Computed values

DFT-r2SCAN gives C15 HfW2 (substrate: Cu(111)) a lattice mismatch strain with Cu(111) at the best simple match of 5.7 %, an epitaxial strain on copper (111) at the optimal symmetry-conserving lattice match of 5.7 %, a lattice mismatch strain with Cu(111) for the best simple match that retains symmetry of 5.7 % and a minimum matching area on Cu(111) within 2% lattice mismatch of 72 Å².
r²SCAN+rVV10 gives holmium tin oxide (Fd-3m) an interband spacing to the next-higher band at the electron band edge of 1.82 eV, a minimum splitting between the top two valence bands near the VBM of 0.00 eV, a minimum eigenvalue of the hole effective-mass tensor of 1.82 m_0, a highest hole effective mass in any crystal direction of 1.82 m_0, a magnitude of the exchange splitting of the valence band edge of 0.00 eV and an energy separation between the highest and second-highest valence bands at the VBM k-point of 0.00 eV.
r²SCAN+rVV10 predicts that Bi1 Li1 Sr4 Te3 (P63/mmc) has a V/N of 35 A^3/atom.
DFT-HSE06 predicts that H2 Rb2 S1 Se1 (Pm) has a formation energy from the elements of -0.8 eV atom⁻¹.
DFT-r2SCAN gives Be1 Si3 Ta3 V2 (P63/mcm) a bulk modulus K of 218 GPa.
DFT-r2SCAN predicts that Al10 Mg1 O16 (R3m) has a density of 3.64 g/cm3, an energy above the convex hull of competing phases of 30 meV per atom and an E_coh per atom of 6.34 eV atom⁻¹.
r²SCAN+rVV10 predicts that an Al1 As2 Cs2 Li1(010) slab (Ibam) has an ionization energy of 1.4 eV.
rev-vdW-DF2 predicts that ordered W0.5Mo0.5S2 (Pc) has a magnetization M of 0.0 μ_B/atom.